First-principles data

Nb₃CN₂ (No. 4) by GGA-PBEsol (remark: doubtful: it relaxed to a cell whose proportions differ from the given one's by over 8%) => Debye characteristic temperature from elastic data 720.8 K